## LaMn3AlN4 [P42/m]
r²SCAN results
formation energy per atom: -0.98 eV atom⁻¹

## LuY5Cu6Ge6 [P31m]
r²SCAN+rVV10 results
formation energy per atom: -0.77 eV atom⁻¹

## AuGe2BO6 [C2]
r²SCAN results
formation energy per atom: -1.54 eV atom⁻¹

## Ga2GeO5 [P21/c], spin-unpolarized
r²SCAN results
formation energy per atom: -1.97 eV atom⁻¹

## LiBaB8 [P4mm]
r²SCAN results
formation energy per atom: -0.41 eV atom⁻¹

## Ag2ZnSnS3 [P1]
r²SCAN+rVV10 results
formation energy per atom: -0.45 eV atom⁻¹

## VO [R-3m]
HSE results
formation energy per atom: -2.45 eV atom⁻¹
observed: VO (Fm-3m): formation enthalpy -2.17 eV/atom (298 K)

## IrO3F [P21/c]
r²SCAN+rVV10 results
formation energy per atom: -0.86 eV atom⁻¹